Computed values

thermal ALD of Mo on Mo(110) from MoI4, then HCHO, doses: 10 Pa for 2 s then 100 Pa for 10 s, with 5 s purges by a mean-field microkinetic model on optB88-vdW//rev-vdW-DF2 (worse than guessing on published processes) (remark: this model missed its lab check; saturation is unsure, as dense layers rebuild the surface; no growth of Mo, with solid C favoured; that may be false, as this functional puts deposition too far uphill) => net Mo growth per cycle (100 °C) 0.00 atoms/nm², net Mo growth per cycle (200 °C) 0.00 atoms/nm², net Mo growth per cycle (300 °C) 0.00 atoms/nm², net Mo growth per cycle (400 °C) 0.00 atoms/nm²
thermal ALD process for MoSi2 with MoI4 as the first precursor and Si3H8 as the second reactant on Si-terminated tetragonal MoSi2(112), doses: 10 Pa for 2 s then 100 Pa for 10 s, with 5 s purges by a mean-field microkinetic model on optB88-vdW//rev-vdW-DF2 (worse than guessing on published processes) (remark: this model missed its lab check; growth from the precursor alone may be false; some by-products' volatility is assumed; saturation is unsure, as dense layers rebuild the surface; unlimited, CVD-like growth from an endless supply of gas, with solid MoI2 favoured; the amount may depend on the film's assumed reach) => net Mo growth per cycle (400 °C) 26 atoms/nm², net Si growth per cycle (400 °C) 52 atoms/nm²
thermal ALD of Mo3Si on Si-terminated Mo3Si(110) from MoF6, then Si2Cl6, then H2, doses: 10 Pa for 2 s then 100 Pa for 10 s then 100 Pa for 10 s, with 5 s purges by a mean-field microkinetic model on rev-vdW-DF2 (worse than guessing on published processes) (remark: this model missed its lab check; saturation is unsure, as dense layers rebuild the surface; no growth of Mo3Si; that may be false, as this functional puts deposition too far uphill; not yet steady) => net Mo growth per cycle (100 °C) 0.00 atoms/nm², net Si growth per cycle (100 °C) -0.0063 atoms/nm²